At the SOGGA level, the orthorhombic Ru4Ni (110) surface (Immm, orthorhombic) (8.6 Å film) shows a computed band gap of 0.0 eV.